Simulation summary

BEEF-vdW gives the CaMgIn (100) surface (P4/nmm) (13.3 Å thick layer) a work function of 3.48 eV. r2SCAN+D3(BJ) gives an atomically thin sheet of CuO2 (copper peroxide) (R-3m) (1 ML) a work function of 7.77 eV. DFT (LDA) gives the Hf2WGa2 (100) surface (P4/mbm) (6.9 Å thick layer) a work function of 3.90 eV. DFT-r2SCAN predicts that the BaPtGa3 (100) surface (I4mm) (8.9 Å thick layer) has a work function of 3.52 eV. DFT (LDA) predicts that the Zr4Zn3Al (110) surface (P4/mmm) (10.8 Å thick layer) has a work function of 4.09 eV. DFT-HSE06 predicts that the neutral V_S defect (site 2 of 3) in a sheet of MnNb2S6 (calculated in a cell of 27 atoms) (remark: not the ground state; doubtful: this k-mesh is coarse for a metal) has a work function of 5.73 eV. r2SCAN+rVV10 predicts that the (100) surface of CaPt2Ga2 (P4/nmm) (6.1 Å film) has a work function of 3.96 eV. DFT-r2SCAN gives the Mn3Pt (111) surface (Pm-3m) (4.1 Å thick layer) (remark: doubtful) a work function of 4.76 eV. r2SCAN+rVV10 predicts that the Mo2CoB2 (100) surface (Immm) (11.0 Å thick layer) has a work function of 4.53 eV. DFT-PBEsol gives the (100) surface of BaIrSnGe (P4/nmm) (10.5 Å film) a work function of 2.99 eV. DFT-PBEsol gives the MgVN2 (10-10) surface (R-3m) (5.8 Å thick layer) a work function of 4.11 eV. DFT-HSE06 gives the (010) surface of ZrAgAl (Cmcm) (8.0 Å film) a work function of 4.45 eV. DFT-HSE06 predicts that a (100) film of CaSn4Se6 (about 9 Å thick (on the ordered crystal's own axes), with S for the outermost Se) has a work function of 4.88 eV. DFT (LDA) predicts that the Sc2NiGa (110) surface (P4/mmm) (6.8 Å thick layer) has a work function of 4.00 eV. r2SCAN+rVV10 gives the VCr2Mn (110) surface (F-43m) (8.0 Å thick layer) (remark: doubtful: the run may have ended in a false, metastable or unconverged electronic or spin state) a work function of 4.81 eV. HISS gives an atomically thin sheet of NbGeTe4 a work function of 4.70 eV.